First-principles data

We ran r2SCAN on ScRe2O6 (#136) and found that its maximum local magnetic moment is 0.99 μB, its volume magnetization μ0M is 0.00 T, its magnitude of the spin polarization at the Fermi level is 0.0 % and its magnetic energy difference ΔE = E_other − EFM (lowest-energy other order) is -102.9 meV per magnetic atom.
When Cs2AgF6 (Cmc21) is calculated with r2SCAN (remark: the magnetic order is undecided), the maximum local magnetic moment is 0.37 μB, the volume magnetization μ0M is 0.07 T and the magnetic energy difference ΔE = E_other − EFM (lowest-energy other order) is 0.0 meV per magnetic atom.
We ran r2SCAN+U on NaMnVF6 (P42nm) (remark: the magnetic order is undecided) and found that its maximum local magnetic moment is 4.26 μB, its volume magnetization μ0M is 0.00 T and its magnetic energy difference ΔE = E_other − EFM (lowest-energy other order) is 0.0 meV per magnetic atom.
We ran r2SCAN on Rb3NiO3 (#44) and found that its maximum local magnetic moment is 1.67 μB, its volume magnetization μ0M is 0.00 T and its magnetic energy difference ΔE = E_other − EFM (lowest-energy other order) is -4 meV per magnetic atom.